Compound	Symmetry	System	Theory	Remark	Magnetization M [μB per atom]	observed
TaMn6Al3As3	P-6m2	-2.4% biaxial strain in the (0001) plane	DFT-PBEsol	-	0.83	-
VSe2	-	sheet	DFT-PBE	doubtful	0.24	-
CaRu2ZrO6	R32	at 5 GPa	DFT (r2SCAN)	-	0.20	-
CoCuAl	Imma	at 4 GPa	DFT-PBEsol	-	0.30	-
EuNi9Ge4	I4/mcm	-	PBE+U	-	0.50	-
Na2MnNiF7	Imma	-	DFT (r2SCAN)	-	0.18	-
Li3V3NbO8	R-3m	-	DFT-PBE	not the ground state	0.45	-
MnNiAgGe	F-43m	-	DFT (LDA)	-	0.97	-
YFe9Sn4	I4/mcm	-	DFT-PBE	-	1.40	-
Rb3RuF6	I4/mmm	-	PBE+U	-	0.10	-
MnCoPd	I4mm	-	DFT-PBEsol	doubtful	1.53	-
SnCoPF	P4/mmm	-	DFT-PBEsol	-	0.49	-
Fe3CoMnNi	P4mm	-	WC	doubtful	0.89	-
Nb2RuCo3	P63/mmc	-	SCAN	-	0.75	-
LiNiIrO4	P1	-	DFT (r2SCAN)	-	0.00	-
ordered Mo0.5W0.5Co3	P-6m2	-	DFT-PBEsol	-	0.20	-
TaCo2Ni	Pmm2	-	RPBE	-	0.57	-
Sr2Cu3O4Br2	I4/mmm	ε_[001] = +0.5%, uniaxial	DFT (r2SCAN)	-	0.09	-
KAuMnS2	I-4m2	-	SCAN	not the ground state	1.00	-
CsCrSiO4	Pnma	-	PBE+U	-	0.43	-
SrRuO3	I4/mcm	-	DFT-PBEsol	-	0.33	SrRuO3 (orthorhombic): saturation moment per atom 0.28 μB (low temperature)
CoFe	Pm-3m	-	DFT-PBEsol	-	2.19	saturation moment per atom 2.4 μB (nearly complete atomic order)
NiFe	C2/c	-	DFT-PBEsol	-	1.58	Fe0.5Ni0.5 (alloy, Fm-3m): saturation moment per atom 1.56 μB (single crystal, 300 K, disordered, volume magnetization)
VNbO4	Cmmm	at a pressure of 8 GPa	DFT-PBEsol	-	0.30	-